Task: estimate the r2SCAN with HSE06 band edges result for Nb on Sn's site in CdSnF6 in R-3.
Answer: emission width at 300 K (hole capture at charge 0) 0.76 eV

Q: What does r2SCAN with HSE06 band edges give for Ge vacancy in CuAlGeS4 in I-4 (remark: further charges may be stable)?
A: The emission width at 300 K (hole capture at charge -1) is 0.52 eV.

Task: estimate the r2SCAN with HSE06 band edges result for Ni on the Nb site (Ni_Nb) in Sr₄AlNbO₈ in P2₁/c.
Answer: emission width at 300 K (hole capture at charge -2) 0.65 eV

Q: What does r2SCAN with HSE06 band edges give for Li on the Sr site (Li_Sr) in orthorhombic Sr₂ScGaO₅ (remark: further charges may be stable)?
A: The emission width at 300 K (electron capture at charge 0) is 0.67 eV.

Q: What does r2SCAN with HSE06 band edges give for O on the F site (O_F) in Li₂HfF₆ in P3̄1m?
A: The emission width at 300 K (electron capture at charge 0) is 0.89 eV.

Task: estimate the r2SCAN with HSE06 band edges result for a N vacancy defect (Vac_N) in alpha-Si₃N₄ (at (0, 0, 0.29), Wyckoff 2a).
Answer: emission width at 300 K (hole capture at charge -1) 0.66 eV

Q: What does r2SCAN with HSE06 band edges give for a F vacancy defect (Vac_F) in YAlF₆ in Fm3̄m?
A: The emission width at 300 K (hole capture at charge 0) is 0.90 eV.

Q: What does DFT-HSE06 give for H on the C site (H_C) in B₄C in Cm (at (0.57, 0, 0.92), Wyckoff 2a)?
A: The emission width at 300 K (electron capture at charge 0) is 0.56 eV.

Task: estimate the DD-RSH-CAM result for a F vacancy defect (Vac_F) in fluorite CaF₂.
Answer: emission width at 300 K (hole capture at charge 0) 0.83 eV

Task: estimate the DFT-HSE06 result for Al on the Si site (Al_Si) in clinoenstatite (MgSiO₃) (Wyckoff position 4e at (0.05, 0.16, 0.82)).
Answer: emission width at 300 K (electron capture at charge 0) 0.83 eV

Q: What does r2SCAN+rVV10 with HSE06 band edges give for Sb on the Se site (Sb_Se) in Bi₄(P₂Se₆)₃ in P1̄ (Wyckoff position 2i (0.39, 0.83, 0.93)) (remark: further charges may be stable)?
A: The emission width at 300 K (electron capture at charge 0) is 0.32 eV.

Task: estimate the r2SCAN with HSE06 band edges result for the Cr self-interstitial (Crᵢ) in AgBiCr₂O₈ in I4̄ (remark: further charges may be stable; By its imaginary polar vibration the perfect crystal would distort at 0 K, and these numbers are for the undistorted form).
Answer: emission width at 300 K (hole capture at charge +2) 0.49 eV